Computed values

Task: estimate the GGA-PBEsol result for NaGaSbH (space group P6_3mc, no. 186) (remark: without LO-TO splitting).
Answer: maximum zone-center phonon frequency (no LO-TO splitting) 1600 cm-1

Q: What does HSE give for lithium radium titanium selenide (Li2RaTiSe4) (space group I-42m, no. 121)?
A: The ΔEf is -1.54 eV atom⁻¹.